YAlTe3 in Ama2 by r²SCAN -> net moment 0.00 μB/atom